| formula | space group | functional | remark | result |
|---|---|---|---|---|
| C<sub>10</sub>H<sub>8</sub>CuN<sub>2</sub>O<sub>6</sub>V<sub>2</sub> | P-1, #2 | r2SCAN+rVV10 | - | Curie–Weiss temperature -0.27 K |
| Y<sub>2</sub>Ni<sub>2</sub>Ga | Immm, #71 | DFT-r2SCAN | - | mean atomic volume 18 Å³ per atom |
| Ba3Au2Zn4 | C2/m | DFT-r2SCAN | - | Im ε<sub>inter</sub> at ħω = 3 eV 3.7; Im ε<sub>inter</sub> at ħω = 5 eV 4.7 |
| TaNiIrPt | I-4m2, #119 | DFT-r2SCAN | - | V<sub>zz</sub> at the Ta nucleus -10.8 ×10²¹ V/m²; electric field gradient asymmetry η at the tantalum nucleus 0.00; absolute value of eQV_zz/h at the tantalum nucleus 831 MHz; position of the highest-frequency peak in the tantalum NQR spectrum 178 MHz; V<sub>zz</sub> at the Ni nucleus -3.59 ×10²¹ V/m²; electric field gradient asymmetry η at the nickel nucleus 0.00 |
| SrPdAl<sub>9</sub> | P6<sub>3</sub>/mmc, #194 | DFT-r2SCAN | - | volume-normalized absorption cross section of a small nanosphere in water (400–700 nm) 8.0 μm²/μm³; volume-normalized absorption cross section of a small nanosphere in water (700–1350 nm) 2.9 μm²/μm³ |
| Ba<sub>4</sub>AuSn | C2/c, #15 | DFT-r2SCAN | - | saturation magnetization 0.011 T |
| Sr2YMn3O8 | P4/mmm | r2SCAN+U | - | plasma energy 2.76 eV; rms band velocity at the Fermi level 5.93 ×10⁵ m/s; ρλ 38.4 ×10⁻¹⁶ Ω m²; ω<sub>p</sub>,min 0.01 eV; largest intraband plasma frequency 3.38 eV; ρ × λ (best axis) 25.6 ×10⁻¹⁶ Ω m² |
| CaMnOS | Pnma, #62 | DFT-r2SCAN | - | V<sub>zz</sub> at the S nucleus -2.05 ×10²¹ V/m²; electric field gradient asymmetry η at the sulfur nucleus 0.07; absolute value of eQV_zz/h at the sulfur nucleus 3.44 MHz; position of the highest-frequency peak in the sulfur NQR spectrum 1.72 MHz |
| Ag<sub>5</sub>AlF<sub>8</sub> | I-4, #82 | DFT-r2SCAN | - | splitting of the top two valence bands 0.32 eV |
| Bi3Te | Pmm2 | r2SCAN+rVV10 | - | plasma energy 7.44 eV; rms band velocity at the Fermi level 10.3 ×10⁵ m/s; ρλ 9.91 ×10⁻¹⁶ Ω m²; ω<sub>p</sub>,min 6.92 eV; largest intraband plasma frequency 8.16 eV; ρ × λ (best axis) 8.68 ×10⁻¹⁶ Ω m² |
| Mg<sub>6</sub>HfO<sub>8</sub> | Fm-3m, #225 | DFT-HSE06 | - | calculated bandgap energy 6.2 eV |
| Tl2Cr2SnS6 | P-31m | DFT-r2SCAN | - | electron density-of-states effective mass 0.78 m0; CB effective density of states at room temperature 1.7e+19 cm^-3; energy separation to the next conduction band of the same spin 0.35 eV; hole effective mass m<sub>p</sub>* 0.53 m0; m*<sub>DOS</sub>,h 1.1 m0; effective density of states in the valence band at room temperature 3e+19 cm^-3 |
| TiNbB<sub>4</sub> | P6/mmm, #191 | DFT-r2SCAN | - | Fermi-level density of states 0.23 per eV per atom |
| ScIn2 | I41/amd | DFT-r2SCAN | - | bulk modulus B<sub>0</sub> 68 GPa |
| LaAuSnS | R-3m, #166 | r2SCAN+rVV10 | - | plasma energy 3.42 eV; rms band velocity at the Fermi level 7.15 ×10⁵ m/s; ρλ 31.6 ×10⁻¹⁶ Ω m²; ω<sub>p</sub>,min 0.74 eV; largest intraband plasma frequency 4.16 eV; ρ × λ (best axis) 21.4 ×10⁻¹⁶ Ω m² |
| Ba<sub>2</sub>RhPt<sub>4</sub>Sb<sub>3</sub> | P-4m2, #115 | DFT-r2SCAN | - | ΔH<sub>f</sub> -0.7 eV/atom |
| As<sub>2</sub>Se<sub>2</sub>S | R3m, #160 | r2SCAN+rVV10 | - | splitting of the top two valence bands 0.32 eV |
| Ba<sub>3</sub>Pt<sub>4</sub>Ga<sub>4</sub> | Cmcm, #63 | DFT-r2SCAN | - | Fermi-level DOS including spin-orbit effects 0.42 per eV per atom |
| C<sub>12</sub>H<sub>11</sub>IN<sub>2</sub>O | P-1, #2 | r2SCAN+rVV10 | - | absolute value of eQV_zz/h at the iodine nucleus 1776 MHz; position of the highest-frequency peak in the iodine NQR spectrum 532 MHz |
| ScNiZn | Cmcm, #63 | DFT-r2SCAN | - | CIELAB lightness L* 76; CIE 1976 a* coordinate 2; b* coordinate in CIELAB colour space 0.00; CIELAB chroma C* 2 |
| NiHfSnS<sub>3</sub> | Cmcm, #63 | r2SCAN+rVV10 | - | calculated direct band gap 0.16 eV; calculated SOC-corrected band gap 0.16 eV |
| Ca4La2As3O2 | I4/mmm | DFT-r2SCAN | - | number of electrons in occupied 4p states per As atom 4.5; occupied As 4p band center relative to the Fermi level -2.82 eV; number of electrons in occupied 2p states per O atom 5.2; occupied O 2p band center relative to the Fermi level -5.12 eV |
| Cs2Bi2NpS6 | C2/m | r2SCAN+rVV10 | - | minimum neptunium–sulfur bond distance d<sub>min</sub> 2.71 Å; minimum bismuth–sulfur bond distance d<sub>min</sub> 2.82 Å; minimum cesium–sulfur bond distance d<sub>min</sub> 3.47 Å |
| NaBa3Nd3Si6O20 | Ama2 | r2SCAN shifted to the HSE06 gap | 4f levels left out | optical absorption edge at 1 μm⁻¹ (direct transitions only) 6.82 eV; calculated absorption onset relative to the band gap 0.52 eV; optical absorption edge at 10 μm⁻¹ (direct transitions only) 7.52 eV; α<sub>direct</sub> at λ = 589 nm 0.00 per μm; ideal solar conversion efficiency of a 0.5 micron thick PV cell without phonon-assisted absorption 0.0 % |